DFT results

We ran GFN1-xTB (tight binding) on PtS [P42/mmc] (-3% biaxial strain in the (100) plane) (remark: without LO-TO splitting) and found that its highest-frequency Γ mode without LO–TO splitting is 396 cm^-1.

We ran PET-OMat-S+D3(BJ) (machine-learned potential) on PtZrSi [F-43m, no. 216] (cell parameters taken from TiPtSi) (remark: without LO-TO splitting) and found that its highest-frequency Γ mode without LO–TO splitting is 337 cm^-1.